* ThCdNa2Te4 [P2/m]: r2SCAN average of the 6 shortest interatomic distances from the Na site 3.261 angstrom
* Fe3MoSi2 [P4/mmm]: MACE-MPA-0 (machine-learned potential) Hill shear modulus 128.3 GPa, isotropic Young's modulus in the Voigt–Reuss–Hill (VRH) scheme 323.6 GPa, C11 390.1 GPa, C12 122.1 GPa, C13 161.2 GPa, C33 363.2 GPa
* SnIrHfLi [F-43m]: mTASK calculated bandgap 2.48 eV
* ordered Ga0.5Al0.5P0.75Sb0.25 [R3m]: MACE-MPA-0 (machine-learned potential) Hill shear modulus 34.81 GPa, isotropic Young's modulus in the Voigt–Reuss–Hill (VRH) scheme 90.29 GPa, C11 123.2 GPa, C12 49.72 GPa, C13 45.08 GPa, C33 141.8 GPa
* AlCuCaBa [R3m]: r2SCAN+rVV10 near-Fermi-level density of states (DOS, window half-width ≈ 0.2 eV) 0.818 states/eV per atom, Fermi velocity averaged over the Fermi surface 3.222 10⁵ m/s
* ordered Mg0.4Zn0.6O [Imm2]: HSE06+BSE refractive index at 589 nm including excitonic effects 2.005
* InSn3 [I4/mmm]: MACE-MPA-0 (machine-learned potential) bulk modulus B_0 43 GPa
* W2S [P4/nmm]: GFN1-xTB (tight binding) (remark: doubtful: it relaxed to a cell whose proportions differ from the given one's by over 8%) near-Fermi-level density of states (DOS, window half-width ≈ 0.2 eV) 0.758 states/eV per atom
* ordered SiS1.5Se0.5 [P1]: HSE06+D3(BJ) mean atomic volume 24.1 Å³/atom
* HfMoSn [I4/mmm]: PET-MAD-S 1.6 (machine-learned potential) ΔE_f -0.12 eV atom⁻¹
* Zn3CaS4 [Amm2]: DD-r2SCANH calculated bandgap 3.75 eV
* Rb2H2Se [C2/c]: AM05 (remark: doubtful) directionally averaged hole effective mass (harmonic mean) 3.050 m0